First-principles data

Compound & Case & Method & Remark & Result \\
\hline
a free-standing (112) film of 8 cation layers cut from tetragonal (P42/nmc) HfO2 & indexed on a 3.6 × 3.6 × 5.2 Å cell, with 3 HF taken up on each face per 36 Å² cell & PBEsol on r²SCAN+rVV10 geometries & not checked against measurements; the bare film is only metastable; it may have no barrier to the lower form; only metastable & adsorption energy per HF relative to the bare film (negative if favorable) -2.013 eV \\
freestanding ZrO₂ membrane with (101) faces and 8 cation layers, derived from the polar oIII polymorph (Pca2_1) & polar axis c, with 1 × (O replaced by N on the positive face and O replaced by F on the negative face) per 37 Å² cell & LDA on r²SCAN+rVV10 geometries & not checked against measurements; the bare film is only metastable & energy change from the bare film (per pair of charges put on the faces, taking up HF and NH3 and giving off H2O, negative if favorable) -0.519 eV \\
freestanding Hf₀.₅Zr₀.₅O₂ membrane with (100) faces and 6 cation layers, derived from the polar oIII polymorph (Pca2_1) & polar axis c, Hf and Zr in alternate planes, with 1 NH3 taken up on each face per 26 Å² cell & r²SCAN+rVV10 & not checked against measurements; the bare film is only metastable & adsorption energy per NH₃ relative to the bare film (negative if favorable) -1.356 eV \\